First-principles data

a-SiCN:H with 39 at.% H (modeled as Si₃₆N₂₂C₂₈H₅₄), reaction Si-C + HBr → Si-Br + H-C of one molecule with one Si-C bond, lowest of all such bonds tested by PBE0-D3(BJ) on r²SCAN+rVV10 geometries (remark: the same calculation in r2SCAN+rVV10 missed its lab check on reaction energies; the glass is a bond-switching model) => E(product) − E(empty glass) − E(free molecule) -1.58 eV
amorphous form of InGaZnO₄, In atom (bonded to 6 O; 3.97 Å from the defect) at an O vacancy holding one H (charge -1; as H on metal; the missing O was bonded to 2 Ga and 1 Zn; nearest metals Ga at 1.9 Å, Zn at 2.5 Å, Ga at 2.9 Å, Ga at 3.1 Å and In at 3.6 Å) by DFT (r2SCAN) (remark: not checked against measurements; a learned potential made the glass; metals trap two of the electrons, and in HSE06 such forms are almost never as stable as charge +1; includes a lasting rearrangement of the glass; without the cell's charged background, about 0.2 eV higher per unit of positive charge; with the core hole its sign may differ) => initial-state In 1s core-level binding energy shift relative to the In average in the defect-free film -0.43 eV, ΔE_B(In 1s, initial state) with respect to the same site in the defect-free cell 0.05 eV
α-cristobalite SiO2(101) with 4.9 single silanols per nm², after replacing 1.2 OH per nm² by Cl, reaction OH(surface) + HCl(g) → Cl(surface) + H2O(g), 1.63 nm² cell by r²SCAN+rVV10 (remark: not checked against measurements) => coverage-averaged reaction energy, 0 → this coverage 0.19 eV, coverage-averaged reaction energy, 0.6 nm⁻² → this coverage 0.20 eV
unsupported 6-cation-layer (001) slab cleaved from ferroelectric o-HfO₂ (Pca21), polar axis [001], (1×2) surface cell of 52 Å² with 2 × (OH⁻ adsorbed on the P+ surface, H⁺ on the P− surface) and 1 Be_Hf + 1 V_O, dopants at the slab center by one-shot HSE06 on r²SCAN+rVV10 orbitals and geometries (remark: not checked against measurements; the doped film is only metastable; sensitive to the arrangement of H; the k-mesh can miss a band edge) => ionization energy I at the face with positive polarization charge 7.61 eV, ionization potential (IP) of the negative polar face 6.04 eV, depth of the conduction band minimum below the vacuum level of the positive polar face 2.90 eV, EA (negative polar face) 1.32 eV, calculated band gap (counting any surface states) 4.7 eV